Calculated properties

| crystal | symmetry | case | functional | result |
|---|---|---|---|---|
| Ca2MnS3 | P-3m1 | on the lattice of Ca2MgS3 | MACE-MPA-0 (machine-learned potential) | Voigt–Reuss–Hill shear modulus 35.61 GPa; E_Hill 90.21 GPa; single-crystal elastic constant C11 110.1 GPa; single-crystal elastic constant C12 43.27 GPa; single-crystal elastic constant C13 40.08 GPa; single-crystal elastic constant C33 113.1 GPa |
| HfNbSi4C6 | Cm, #8 | - | MACE-MPA-0 (machine-learned potential) | Voigt–Reuss–Hill shear modulus 68.45 GPa; E_Hill 179.3 GPa; Voigt-Reuss-Hill Poisson ratio ν_VRH 0.310; aggregate compressional wave velocity V_P 6.846 km/s; aggregate shear-wave velocity V_S 3.595 km/s; Debye temperature from elastic constants 524.2 K |